silicon containing 10^19.58 Ga atoms/cm³ and 10^20 Sn atoms/cm³ as grown in a 10^0 bar hydrogen ambient at 1200 °C by VASP (PBEsol with hybrid band edges) -> log10 of the holes per cm³ 19.58
MgNiSi (No. 62) by LDA -> volume 13.6 Å³/atom
MgMo4B4 (P-4m2) by r2SCAN+rVV10 -> formation energy -0.45 eV/atom
rock-salt gadolinium monosulfide by r²SCAN -> elongation of the equilibrium shape 1, flatness of the equilibrium shape 1, share of the equilibrium shape on its main form of face 100 %, mean surface energy of the equilibrium shape 0.71 J/m², formation energy of a 5 nm particle -2.126 eV per atom, sphericity of the equilibrium shape 0.81
lanthanum oxysulfate (La<sub>2</sub>O<sub>2</sub>(SO<sub>4</sub>)) (No. 15) by r²SCAN -> formation energy -2.96 eV/atom
inverse perovskite lithium barium hydride by r²SCAN -> magnetic moment 0.00 μB/atom
TaIr<sub>3</sub>Sn<sub>5</sub> (No. 156) by r²SCAN -> magnetic moment 0.00 μB/atom
Y<sub>2</sub>Ni<sub>6</sub>In (001) (No. 141), different cut, spin-unpolarized by r²SCAN -> surface energy 1.67 J/m2
WMo<sub>2</sub>S<sub>6</sub> (No. 63) by HSE06 -> computed band gap 1.43 eV
4H-SiC, doped with 10^18.3 cm⁻³ Al, grown at 1800 °C with anion share 1 by HSE06 with charged-cell correction -> acceptor level 0.213 eV
Si: silicon with 1 B added and 3 Si removed, in charge state −1, structure 964f73 by our DFT code (PBEsol) -> energy from the start -0.33 eV
Ba<sub>2</sub>Pd<sub>2</sub>Zn (11-1) (No. 15) by r²SCAN -> work function 2.28 eV